Simulation summary

According to r²SCAN+rVV10, hexagonal scandium zirconium antimonide Sc₃Zr₂Sb₃ (P6₃/mcm) has a spectral width of the hyperbolic region of 0.00 eV, a C* value in CIELAB colour space of 4, a lightness L* of 71, a CIE a* of -1, a color coordinate b* of 4 and a plasma energy (minimum over polarisation directions) of 2.58 eV.
According to MPB, on r²SCAN with the gap of HSE06, orthorhombic Ba₃GeO₄ (Pnma) has a shortest wavelength with anomalous dispersion in a waveguide of 860 nm.